Calculations on Li$_{8}$GeO$_{6}$ [R$\bar{3}$] with rigid-ion Morse (force field) yield a frequency of the lowest Γ-point optical mode (negative values denote imaginary frequencies) of 162.6 cm-1. Calculations on HgZnS$_{2}$ [P3m1] with PET-OMat-S (machine-learned potential) yield an average volume per atom of 23 Å³ per atom. Calculations on Pt$_{4}$SiGe$_{3}$ [Pm] with MACE-MPA-0 (machine-learned potential) yield a frequency of the lowest Γ-point optical mode (negative values denote imaginary frequencies) of 27.27 cm-1. With MS2, we obtain for TiAlAs [Fdd2] (+1.2% biaxial strain parallel to (001)) an electronic DOS in a window of about ±0.2 eV centered on the Fermi energy of 0.340 states/eV per atom.